Calculated properties

GdPd2Si [Pnma] was studied in DFT-r2SCAN, where its shear modulus equals 47 GPa and its Young's modulus equals 126 GPa. Er$_{3}$GaS$_{6}$ [Cmc2$_{1}$] was studied in r2SCAN+rVV10, where its shear modulus equals 36 GPa and its Young's modulus equals 94 GPa. SmMn6Sn6 [P6/mmm] was studied in DFT-r2SCAN, where its shear modulus equals 47 GPa and its Young's modulus equals 114 GPa. TaNi$_{3}$Pt$_{4}$ [I4/mmm] was studied in DFT-r2SCAN, where its shear modulus equals 103 GPa and its Young's modulus equals 270 GPa. Ta4Ru [R-3m] was studied in DFT-r2SCAN, where its shear modulus equals 85 GPa and its Young's modulus equals 226 GPa. RbCu$_{2}$TaTe$_{4}$ [Ama2] was studied in r2SCAN+rVV10, where its shear modulus equals 9 GPa and its Young's modulus equals 25 GPa. Within r2SCAN+rVV10, BaSiP$_{2}$ [C2/c] is found to have a shear modulus of 34 GPa and a Young's modulus of 86 GPa. Within DFT-r2SCAN, Mn$_{5}$GeB$_{2}$ [I4/mcm] is found to have a shear modulus of 111 GPa and a Young's modulus of 257 GPa. KAg$_{4}$In$_{8}$ [I4/mmm] was studied in DFT-r2SCAN, where its shear modulus equals 19 GPa and its Young's modulus equals 50 GPa. Zr$_{8}$O$_{3}$N$_{2}$ [C2/m] was studied in DFT-r2SCAN, where its shear modulus equals 103 GPa and its Young's modulus equals 260 GPa. SrMnO$_{2}$Br [Cmcm] was studied in r2SCAN+U, where its shear modulus equals 26 GPa and its Young's modulus equals 66 GPa. Within DFT-r2SCAN, La2AlTe [C2/m] is found to have a shear modulus of 21 GPa and a Young's modulus of 54 GPa. MgSi23 [Pm-3n] was studied in DFT-r2SCAN, where its shear modulus equals 50 GPa and its Young's modulus equals 124 GPa. Within r2SCAN+U, SrLaMnNbO$_{6}$ [Pc] is found to have a shear modulus of 65 GPa and a Young's modulus of 169 GPa. Within r2SCAN+rVV10, RbSmS$_{2}$ [R$\bar{3}$m] is found to have a shear modulus of 29 GPa and a Young's modulus of 71 GPa. ScTaOs$_{2}$ [Fm$\bar{3}$m] was studied in DFT-r2SCAN, where its shear modulus equals 136 GPa and its Young's modulus equals 345 GPa. Ba2Al2Br [P63/mmc] was studied in r2SCAN+rVV10, where its shear modulus equals 22 GPa and its Young's modulus equals 55 GPa. Zr3Al2N [P4132] (no spin) was studied in DFT-r2SCAN, where its shear modulus equals 90.3 GPa and its Young's modulus equals 225 GPa. D022 HfGa3 [I4/mmm] was studied in DFT-r2SCAN, where its shear modulus equals 83 GPa and its Young's modulus equals 200 GPa. cinnabar (HgS) [P3$_{1}$21] was studied in r2SCAN+rVV10, where its shear modulus equals 15 GPa and its Young's modulus equals 37 GPa. SrZrSe$_{3}$ [Pnma] was studied in DFT-r2SCAN, where its shear modulus equals 28 GPa and its Young's modulus equals 70 GPa. Within DFT-r2SCAN, ordered Hg$_{0.4}$Cd$_{0.4}$Zn$_{0.2}$Te [C2] is found to have a shear modulus of 16 GPa and a Young's modulus of 42 GPa. BaAu$_{2}$SnS$_{4}$ [I222] was studied in r2SCAN+rVV10, where its shear modulus equals 12 GPa and its Young's modulus equals 32 GPa. Sc$_{2}$GeO$_{5}$ [C2/c] was studied in DFT-r2SCAN, where its shear modulus equals 67 GPa and its Young's modulus equals 176.5 GPa.